DFT results

CH3CHI adsorbed on Ru(0001) precovered with 1.9 chd per nm², 1.59 nm² cell, chd: 1,3-cyclohexadiene by rev-vdW-DF2 (remark: an adsorbed state may be short-lived) → minimum bond length from adsorbed-species hydrogen to surface ruthenium 1.97 Å, minimum bond length from adsorbed-species iodine to surface ruthenium 2.77 Å, maximum C-H bond length within the adsorbate 1.22 Å, intramolecular C–C bond length of the adsorbed species 1.44 Å, r(C–I) within the adsorbate 2.17 Å